Crystal  Symmetry  Method  Result
Mg2MnTi2S6  C2/m  DFT-r2SCAN  average Bader charge of Mg 1.71 e; average Bader charge of Mn 1.27 e; average Bader charge of Ti 1.74 e; average Bader charge of S -1.36 e
orthorhombic AuIn5La6  Immm, No. 71  DFT-r2SCAN  average Bader charge of La 1.25 e; average Bader charge of Au -1.53 e; average Bader charge of In -1.19 e
trigonal AgCeCl6Na  P-31c, No. 163  r²SCAN+rVV10  average Bader charge of Na 0.89 e; average Bader charge of Ag 0.66 e; average Bader charge of Ce 2.22 e; average Bader charge of Cl -0.63 e
Ag4SO4  I-42m  DFT-r2SCAN  average Bader charge of Ag 0.38 e; average Bader charge of S 4.03 e; average Bader charge of O -1.39 e
rhombohedral Cr3Mg2S8Y  R-3m, No. 166  DFT-r2SCAN  average Bader charge of Y 2.03 e; average Bader charge of Mg 1.68 e; average Bader charge of Cr 1.44 e; average Bader charge of S -1.22 e
hexagonal Fe3Ge2Sc  P6_3/mmc, No. 194  DFT-r2SCAN  average Bader charge of Sc 1.56 e; average Bader charge of Fe 0.05 e; average Bader charge of Ge -0.85 e
hexagonal C2Mn4SnZn  P-6m2, No. 187  DFT-r2SCAN  average Bader charge of Mn 0.87 e; average Bader charge of Zn -0.27 e; average Bader charge of Sn -0.34 e; average Bader charge of C -1.42 e
CaI2·8H2O  P-1  r²SCAN+rVV10  average Bader charge of Ca 1.69 e; average Bader charge of O -1.24 e; average Bader charge of H 0.60 e; average Bader charge of I -0.69 e
tetragonal Cl8CoTl5  I-4m2, No. 119  r²SCAN+U+rVV10  average Bader charge of Tl 0.74 e; average Bader charge of Co 1.38 e; average Bader charge of Cl -0.63 e
tetragonal Au3GaGe4Sr2  P-4m2, No. 115  DFT-r2SCAN  average Bader charge of Sr 1.44 e; average Bader charge of Au -0.94 e; average Bader charge of Ga 0.17 e; average Bader charge of Ge -0.06 e
orthorhombic NiSn6Sr2  Amm2, No. 38  DFT-r2SCAN  average Bader charge of Sr 1.37 e; average Bader charge of Ni -0.58 e; average Bader charge of Sn -0.36 e
rhombohedral Ni17Sc2  R-3m, No. 166  DFT-r2SCAN  average Bader charge of Sc 1.70 e; average Bader charge of Ni -0.20 e
Sc2Cr4In3C3  C2/c  DFT-r2SCAN  average Bader charge of Sc 1.61 e; average Bader charge of Cr 0.96 e; average Bader charge of In -0.58 e; average Bader charge of C -1.78 e
Rh4Pt2Sn2B  I4/mmm  DFT-r2SCAN  average Bader charge of Rh -0.26 e; average Bader charge of Pt -0.64 e; average Bader charge of Sn 0.99 e; average Bader charge of B 0.34 e
tetragonal Fe2MnRh9  P4/mmm, No. 123  DFT-r2SCAN  average Bader charge of Mn 0.92 e; average Bader charge of Fe 0.79 e; average Bader charge of Rh -0.28 e
rhombohedral Cl8Cs6Sn  R-3, No. 148  r²SCAN+rVV10  average Bader charge of Cs 0.86 e; average Bader charge of Sn 1.32 e; average Bader charge of Cl -0.81 e